Calculated properties

Compound  Symmetry  System  Method  Remark  Electron effective mass m* [m0]
ScAuS₂  R3̄m  -  HSE06  -  0.62
Ba₂Bi₂O₇  C2/m  -1.2% biaxial strain in the (010) plane  PBEsol  -  0.56
Cs2NaYbCl6  Fm-3m  -2.4% biaxial strain in the (001) plane  TASK  -  1.42
InAl4Sb4As  I-4  -  LDA  -  0.35
Mg4SnSe5  R-3m  +2.25% shear strain between [0001] and [11-20]  HSE06  doubtful  0.27
H₄MnO₂Cl₂  C2/m  -3% uniaxial strain along [001]  LDA+U  not the ground state  0.42
ZrGeO4  I41/amd  -  PBEsol+U  -  0.57
Zr₂Pd₂InAs  I4̄2d  -  r2SCAN  doubtful  0.53